Computed values

Q: What does DFT (PBEsol) give for tetragonal Al2In2Ti3Hf (space group I4mm)?
A: The density of states within about 0.4 eV of the Fermi level is 0.780 states/eV per atom, the shear modulus (Hill average) is 61.45 GPa, the Young's modulus (Hill average) is 156.2 GPa, the highest zone-centre vibration of the computed cell is 324.7 cm⁻¹, the energy of mixing from Ti2InAl and Hf2InAl in the P4/mmm structure is 4.812 meV/atom and the Poisson's ratio (Hill average) is 0.271.

Task: estimate the DFT-LDA result for Co substituting for Mn in zinc-blende MnN (space group F-43m) (1 in 16) (remark: doubtful: the average over energy may be far from the value at the Fermi level itself, and can even change the other way).
Answer: density of states within about 0.4 eV of the Fermi level 0.891 states/eV per atom